First-principles data

ZrRuRhGa [F-43m], W substituting for Zr, 1 in 8 by HSE06 hybrid DFT => energy of substitution 3.19 eV
L12 PdCu3 [Pm-3m], Sb_Pd center, sublattice concentration 1/8 by PET-OMat-S (machine-learned potential) => energy of substitution 0.63 eV
ilmenite-type CuVO3 [R-3], Zr_Cu center, sublattice concentration 1/8 by r²SCAN+D3(BJ)-ATM (remark: doubtful: it includes the strain energy of another functional's geometry) => energy of substitution -6.16 eV
Yb3Pt4 [R-3], Pd_Pt center (site 1 of 3), sublattice concentration 1/16 by DFT (PBEsol) => energy of substitution 0.31 eV